Within RPBE//r2SCAN+rVV10, the reaction SiH2Cl* + H* → SiH2* + HCl(g) (elimination from an adsorbed fragment; the group's Cl leaves with the other site's H) at two neighbouring atoms of a step's edge (Si-SiH2Cl and Si-H) on otherwise H-covered Si(001)-(2×1) with SB steps (nonrebonded) (4.73 nm² cell) (remark: not checked against measurements; a lower path may exist; the path ends above the lowest product, and the step's own rise may be far lower; the path's product lies well above the lowest) is found to have an E$_a$,overall incl. desorption (largest energy increase from any state to a later one) of 2.68 eV.
inward hopping of O at the Cu (100) facet (the most weakly bound atom of an adsorbed layer of 5.1 O atoms/nm² (3 per cell), with the others left on the surface, from its most stable site on the surface to that up to 2.15 Å deep) was studied in BEEF-vdW on rescaled rev-vdW-DF2 geometries (remark: not checked against measurements), where its overall activation energy (no ZPE) equals 1.47 eV.
The reaction O-H* + (O)2Hf(NMe2)2* → (O)3Hf(NMe2)* + HNMe2 (later ligand exchange; following O-H* + Hf(NMe2)4 → O-Hf(NMe2)3* + HNMe2 and then O-H* + O-Hf(NMe2)3* → (O)2Hf(NMe2)2* + HNMe2; the grafted Hf is bonded to four O of the surface) on monoclinic HfO$_2$($\bar{1}$11) with hydroxyl coverages of 2.3 OH/nm² (terminal) and 2.3 OH/nm² (bridging) (1.31 nm² cell) was studied in ωB97M-V//r2SCAN+rVV10 (remark: r2SCAN+rVV10 missed its lab check on barriers; may be largely strain; the path ends above the lowest product, and the step's own rise may be far lower), where its E$_a$,overall incl. desorption (largest energy increase from any state to a later one) equals 2.09 eV.
Within RPBE//r2SCAN+rVV10, the reaction N-H* + Hf(NMe2)4 → N-Hf(NMe2)3* + HNMe2 (first ligand exchange) on amorphous Si3N4 with 4.3 NH2 and 4.3 NH per nm² (1.16 nm² cell) (remark: r2SCAN+rVV10 missed its lab check on barriers; its edge-sharing tetrahedra may be unusually reactive; one patch of a glass that a learned potential made; the path ends above the lowest product, and the step's own rise may be far lower) is found to have an E$_a$,overall incl. desorption (largest energy increase from any state to a later one) of 1.43 eV.
outward diffusion of B at the stepped Ru(10-15) surface (1.0 B atoms/nm², from its most stable site up to 2.15 Å deep to that on the surface) was studied in r2SCAN+rVV10 on rescaled rev-vdW-DF2 geometries (remark: not checked against measurements; the highest saddle may be that of a move along the surface; the saddle leads to a state with a displaced host atom), where its overall activation energy (no ZPE) equals 0.76 eV.
The ligand transfer F* + TiCl4 → Cl* + TiFCl3, which hands Cl to a top Al atom (originally bonded to 5 F) on α-AlF3(11-20) (1.39 nm² cell) was studied in HSE06-D3(BJ)//r2SCAN+rVV10 (remark: r2SCAN+rVV10 missed its lab check on barriers; a higher saddle may lie on the way; a lower path may exist; a more strongly bound state lies off this path), where its E$_a$,overall (largest rise from any state to a later one, incl. desorption) equals 1.53 eV.